Calculated properties

Task: estimate the HLE17 result for orthorhombic scandium oxide bromide (ScOBr) in Pmmn (remark: doubtful).
Answer: CBM effective mass 1.95 m₀

Q: What does HSE06+D3 give for orthorhombic BrI in Cmcm ((001) plane strained biaxially by -3%, remaining dimensions unchanged)?
A: The CBM effective mass is 0.67 m₀.

Task: estimate the mBJ result for orthorhombic Lu₂MgO₄ in Cmce.
Answer: CBM effective mass 0.45 m₀

Task: estimate the DFT (PBEsol) result for rhombohedral C₅Si₄Ti in R3m (+2% uniaxial strain parallel to [11̄00]).
Answer: CBM effective mass 0.50 m₀

Task: estimate the DFT (PBEsol) result for trigonal Al₂As₃Ga in P3m1 (+2.4% (0001) biaxial strain).
Answer: CBM effective mass 0.06 m₀

Q: What does HSE06+D3 give for C6H3F3 in C2/c?
A: The CBM effective mass is 3.05 m₀.

Q: What does mBEEF give for tetragonal calcium thioaluminate (CaAl₂S₄) in I4/m?
A: The CBM effective mass is 0.48 m₀.

Task: estimate the DFT (r2SCAN) result for tetragonal Ge₃O₈Sn₅ in P4mm (+0.75% (001) biaxial strain).
Answer: CBM effective mass 0.26 m₀